When LaNiCuZn (No. 160) is calculated with PET-OMat-S (machine-learned potential), the incompressibility is 70 GPa.
We ran PET-MAD-S 1.6 (machine-learned potential) on La2Pt4Zn3Ag (C222) and found that its incompressibility is 112 GPa.
We ran rigid-ion Morse (force field) on SnGeSiO6 (No. 149) and found that its incompressibility is 246 GPa.
We ran PBEsol on Mg3PbSe4 (No. 121) and found that its incompressibility is 43 GPa.
We ran PET-OMat-S (machine-learned potential) on CsRbK2ZnP2 (No. 160) and found that its incompressibility is 15 GPa.
When LiNa2CuO2 (No. 139) is calculated with AM05, the incompressibility is 51 GPa.
We ran SevenNet-0 (machine-learned potential) on CaPdO3 (P6322) and found that its incompressibility is 92 GPa.
We ran PET-MAD-S 1.6 (machine-learned potential) on TiPt2Ga (No. 194) and found that its incompressibility is 179 GPa.
When SnSi5 (No. 119) is calculated with PBEsol, the incompressibility is 82 GPa.
When Pb3CGe2 (No. 119) is calculated with HSE06, the incompressibility is 53 GPa.
When BaAl2Se4 (No. 87) is calculated with PBEsol, the incompressibility is 21 GPa.
We ran PET-OMat-S (machine-learned potential) on TaCrSiC3 (P3m1) and found that its incompressibility is 159 GPa.
We ran MACE-MPA-0 (machine-learned potential) on Zn3GaAlS6 (No. 160) and found that its incompressibility is 69 GPa.
We ran PBEsol on NaLiAl2Te4 (No. 82) and found that its incompressibility is 26 GPa.
We ran SevenNet-0 (machine-learned potential) on NbIr2Cu (No. 123) and found that its incompressibility is 268 GPa.
When Hg3SSe2 (P31m) is calculated with Stillinger-Weber (force field), the incompressibility is 57 GPa.
We ran PBEsol on MgLu2GeO6 (No. 148) and found that its incompressibility is 127 GPa.
We ran r2SCAN+D3(BJ) on SbAs3O4F4 (P1) and found that its incompressibility is 12 GPa.
We ran PET-MAD-S 1.6 (machine-learned potential) on KLiGeF6 (No. 149) and found that its incompressibility is 33 GPa.
When AgPdZn2 (No. 123) is calculated with PET-OMAD-S (machine-learned potential) (remark: doubtful: it relaxed to a cell whose proportions differ from the given one's by over 8%), the incompressibility is 132 GPa.
We ran PBEsol on HfIrCo4 (No. 216) and found that its incompressibility is 243 GPa.
We ran PBEsol on Sr2Pd3 (No. 71) and found that its incompressibility is 71 GPa.
When CoMn8 (No. 139) is calculated with r2SCAN (remark: not the ground state; doubtful), the incompressibility is 308 GPa.
When ZrNb3C2P2 (No. 156) is calculated with PBEsol, the incompressibility is 228 GPa.